| Formula | Space group | Method | Result |
|---|---|---|---|
| RhPBr2 | P3m1 | r²SCAN+rVV10 shifted to the HSE06 gap | refractive index at long wavelengths 2.78; electronic permittivity 7.70; refractive index at 589 nm 3.08; birefringence at long wavelengths 0.039; birefringence at 589 nm 0.139; onset of direct absorption at 1 per μm 2.71 eV |
| CaMnN3 | Cmcm | r2SCAN meta-GGA | permittivity at 633 nm (ε1) 4.7; permittivity at 633 nm (ε2) 15 |
| LaCoGa2 | Cmmm | r2SCAN meta-GGA | elastic constant (C11) 155 GPa; elastic constant (C12) 51.3 GPa; elastic constant (C13) 41.4 GPa; elastic constant (C22) 160 GPa; elastic constant (C23) 63.1 GPa; elastic constant (C33) 135 GPa |
| Rb2LiUCl6 | Fm-3m | r²SCAN+U | energy above hull 42 meV/atom; density 3.53 g/cm³ |
| CaSnIrO6 | P-31c | r2SCAN meta-GGA | elastic constant (C11) 236 GPa; elastic constant (C12) 119 GPa; elastic constant (C13) 65.6 GPa; elastic constant (C33) 100 GPa; elastic constant (C44) 47.9 GPa; elastic constant (C15) 9.9 GPa |
| NbRh4In3 | I4/mmm | r2SCAN meta-GGA | bulk modulus 183 GPa |
| VIrPt2 | P4/mmm | r²SCAN + spin-orbit coupling | magnetic anisotropy constant 1.44 MJ/m³; magnetic anisotropy energy 0.52 meV per magnetic atom; spin magnetisation 0.18 T |
| Ba3TeO6 | R-3 | r2SCAN meta-GGA | mean Bader charge (Ba) 1.58 e; mean Bader charge (Te) 3.36 e; mean Bader charge (O) -1.35 e |
| KLiHg2F8 | P-1 | r2SCAN meta-GGA | formation energy -1.9 eV/atom |
| Sr2MgAl3Ge4 | P-4m2 | r2SCAN meta-GGA | colour CIELAB (L*) 74; colour CIELAB (a*) -1; colour CIELAB (b*) -9; colour CIELAB (C*) 9 |
| NaAg2AlF8 | C2/m | HSE06 hybrid DFT | sizes of the largest moments within atomic spheres (Ag) 0.61 μB; sizes of the largest moments within atomic spheres (F) 0.14 μB |
| Fr2HfS3 | Cmcm | r²SCAN+rVV10 | nearest neighbours (Hf–S) 2.35 Å; nearest neighbours (Fr–S) 3.56 Å |
| Tl4Se2S | Cmcm | r²SCAN+rVV10 | electrons per atom (filled shells, Tl 6s) 1.7; band centre from the Fermi level (filled shells, Tl 6s) -5.35 eV; electrons per atom (filled shells, Tl 6p) 1.1; electrons per atom (filled shells, Se 4p) 4.5; band centre from the Fermi level (filled shells, Se 4p) -2.55 eV; electrons per atom (filled shells, S 3p) 4.5 |
| Sc2V2C3 | C2/m | r2SCAN meta-GGA | colour CIELAB (L*) 72; colour CIELAB (a*) 0.00; colour CIELAB (b*) 9; colour CIELAB (C*) 9 |
| La3RuAu2 | Cmmm | r2SCAN meta-GGA | nearest neighbours (La–Ru) 2.85 Å; nearest neighbours (La–Au) 3.16 Å |
| NaVH3BP2O10 | C2/c | r²SCAN+U | elastic constant (C46) -3.2 GPa |
| LuAgP2S6 | P-31c | r²SCAN+rVV10 | electron density of states mass 5.3 m_e; effective density of conduction states at 300 K 3.1e+20 per cm³; distance to the next conduction band 0.00 eV; hole mass 3.1 m_e; hole density of states mass 7.7 m_e; effective density of valence states at 300 K 5.3e+20 per cm³ |
| Cs2PuCl6 | Fm-3m | r²SCAN+rVV10 | net magnetic moment 0.0 μB/atom |
| CaCuBN | P4/nmm | r2SCAN meta-GGA | field gradient Vzz (N) -3.38 ×10²¹ V/m²; field gradient's asymmetry (N) 0.00; quadrupole coupling size (N) 1.67 MHz; highest NQR line (N) 1.25 MHz |
| Cu2Ag5 | I4/mmm | r2SCAN meta-GGA | field gradient Vzz (Cu) -0.27 ×10²¹ V/m²; field gradient's asymmetry (Cu) 0.00; quadrupole coupling size (Cu) 1.42 MHz; highest NQR line (Cu) 0.709 MHz |
| C6H5Cl3KNO5Ru | P-1 | r²SCAN+rVV10 shifted to the HSE06 gap | refractive index at 589 nm (at 31° from a) 1.76; refractive index at 589 nm (nearly perpendicular to the ab plane) 1.86; refractive index at 589 nm (at 47° from b) 2.25 |
| Ca2Pd3AuAs4 | P-4m2 | r2SCAN meta-GGA | permittivity at 633 nm (ε1) -6.3; permittivity at 633 nm (ε2) 9.0 |
| LaYAuGa | F-43m | r2SCAN meta-GGA | states at the Fermi level per eV per atom of its element (La 5d) 0.60; states at the Fermi level per eV per atom of its element (La 4f) 0.094; states at the Fermi level per eV per atom of its element (Y 4d) 0.69; states at the Fermi level per eV per atom of its element (Au 5d) 0.082; states at the Fermi level per eV per atom of its element (Ga 4s) 0.023; states at the Fermi level per eV per atom of its element (Ga 4p) 0.29 |
| Y6CoIn2 | Fm-3m | r2SCAN meta-GGA | plasma frequency 2.10 eV; rms Fermi velocity 2.22 ×10⁵ m/s; resistivity times mean free path 36.1 ×10⁻¹⁶ Ω m²; spin polarisation of current -48 % |
| Ca2InS4 | P-1 | r2SCAN meta-GGA | r2SCAN gap without the coupling 2.13 eV |
| C8H11NO7 | P-1 | r²SCAN+rVV10 | electron density of states mass 4.3 m_e; effective density of conduction states at 300 K 2.2e+20 per cm³; distance to the next conduction band 0.34 eV; hole mass 4.9 m_e; hole density of states mass 6.2 m_e; effective density of valence states at 300 K 3.9e+20 per cm³ |
| La2Pt8As | Amm2 | r2SCAN meta-GGA | resistivity times mean free path along worst axis 29.7 ×10⁻¹⁶ Ω m² |
| CsK2Ag3P2 | R-3m | r²SCAN+rVV10 | quadrupole coupling size (K) 0.525 MHz; highest NQR line (K) 0.262 MHz; field gradient Vzz (Ag) -21.1 ×10²¹ V/m²; field gradient's asymmetry (Ag) 0.06; field gradient Vzz (P) 1.04 ×10²¹ V/m²; field gradient's asymmetry (P) 0.00 |
| CaPd6In6 | Immm | r2SCAN meta-GGA | interband ε2 (3 eV) 10; interband ε2 (5 eV) 5.6 |
| PtCuAl2 | Fm-3m | r2SCAN meta-GGA | plasma frequency 7.45 eV; rms Fermi velocity 11.8 ×10⁵ m/s; resistivity times mean free path 10.5 ×10⁻¹⁶ Ω m² |
| Rb2ThO3 | C2/m | HSE06 hybrid DFT | calculated least direct gap 4.88 eV; calculated band gap with spin-orbit coupling 4.68 eV; calculated least direct gap with spin-orbit coupling 4.72 eV |
| CsMgCl3·6H2O | C2/c | r²SCAN shifted to the HSE06 gap | refractive index at 589 nm (perpendicular to the bc plane) 1.51; refractive index at 589 nm (along c) 1.52; refractive index at 589 nm (along b) 1.53 |